Simulation summary

Y₈GeAs₃Te₃ [R-3m], neutral C interstitial (Cᵢ), supercell of 30 atoms | r2SCAN+SOC | density of states within about 0.4 eV of the Fermi level: 0.311 states/eV per atom
Mo₃Ni [Pm-3n], Pb incorporated on the Mo sublattice (PbMo), 1-in-24 replacement | mBEEF | density of states within about 0.4 eV of the Fermi level: 0.977 states/eV per atom